DFT results

formula, symmetry, system, theory, volume [Å³/atom]
Ba2MnZn2As2O2, I4/mmm, "biaxial ε_∥ = -1%, (001) plane", r²SCAN, 19.1